{"formula": "α-quartz SiO2", "sg": "P3221", "case": "+2% uniaxial strain along [1-100]", "xc": "rigid-ion Morse (force field)", "lowest optical phonon frequency at Γ (imaginary shown as negative) [cm-1]": 154.7}